{"formula": "C2Mo3N4Zr3", "sg": "P-3m1", "xc": "PET-MAD-S 1.6 (machine-learned potential)", "ΔEf [eV per atom]": -0.55}
{"formula": "YSc2GaN4 (yttrium scandium gallium nitride)", "sg": "I-4m2", "xc": "PBE", "remark": "doubtful: it includes the strain energy of another functional's geometry", "ΔEf [eV per atom]": -1.26}
{"formula": "ScGa2AlS6 (scandium gallium aluminum sulfide)", "sg": "R3", "xc": "MACE-MPA-0 (machine-learned potential)", "ΔEf [eV per atom]": -0.94}
{"formula": "La3Pt3Bi4", "sg": "I-43d", "xc": "revTPSS", "remark": "doubtful: it includes the strain energy of another functional's geometry", "ΔEf [eV per atom]": -0.90}
{"formula": "Ge3SSe2", "sg": "Immm", "xc": "PBEsol", "ΔEf [eV per atom]": -0.24}
{"formula": "cubic potassium cadmium fluoride", "sg": "Pm-3m", "xc": "PET-MAD-S 1.6 (machine-learned potential)", "ΔEf [eV per atom]": -2.71}
{"formula": "WSTe", "sg": "P-6m2", "xc": "PBE+D3(BJ)", "ΔEf [eV per atom]": -0.43}
{"formula": "NbO6Pb2Sb", "sg": "Amm2", "xc": "PBE", "remark": "doubtful: it includes the strain energy of another functional's geometry", "ΔEf [eV per atom]": -1.56}
{"formula": "Pb3ZrPtS7", "sg": "I4mm", "xc": "PBE", "ΔEf [eV per atom]": -0.54}
{"formula": "La2Ni4Ge3P", "sg": "P4mm", "xc": "PBE", "ΔEf [eV per atom]": -0.78}
{"formula": "OsPBi", "sg": "Pmn21", "xc": "PET-MAD-S 1.6 (machine-learned potential)", "ΔEf [eV per atom]": -0.06}
{"formula": "K3Cl2Br", "sg": "P-6m2", "case": "P-6m2 order with 19% unlike pairs", "xc": "PBE", "ΔEf [eV per atom]": -1.91}